At the HSE03 level, rubidium scandium tin bromide (RbScSnBr6) (P312, No. 149) shows a computed band gap of 3.48 eV.
At the HSE06+D3(BJ) level, TiTeSe2S2 (P-1) (+1.2% biaxial strain in the (100) plane) shows a computed band gap of 0.37 eV.
At the r²SCAN+rVV10 level, copper mercury gallium selenide (CuHg2GaSe4) (I-4, No. 82) shows a computed band gap of 0.00 eV.
At the DFT-HSE06 level, SrPdCuZn (R3m) shows a computed band gap of 0.00 eV.
According to DFT-HSE06, C3Si2Ti (P3m1, No. 156) (at 5 GPa) has a computed band gap of 1.98 eV.
At the DFT-HSE06 level, Mo5W (Cmmm) shows a computed band gap of 0.00 eV.
At the DFT-r2SCAN level, BaMgPdZn (Cm) shows a computed band gap of 0.00 eV.
At the DFT-HSE06 level, Cu4KNb2S8Tl (Pm, No. 6) ((100)-plane biaxial strain: +2%) shows a computed band gap of 2.50 eV.
At the vdW-DF2 level, NiBi2 intermetallic (C2/m, No. 12) (+2.4% [001] uniaxial strain, lateral dimensions fixed) shows a computed band gap of 0.00 eV.
According to SOGGA11-X, cubic cadmium(II) sulfide (F-43m, No. 216) (+2% [110] uniaxial strain, lateral dimensions fixed) has a computed band gap of 3.77 eV. As measured, unstrained CdS (zincblende, F-43m) has a band gap of 2.4 eV (300 K, direct).
At the r²SCAN+SOC level, AgAuSn4 (P4/mmm) shows a computed band gap of 0.00 eV.
At the DFT (LDA) level, Rb2K2BeP2 (R-3m) shows a computed band gap of 0.96 eV.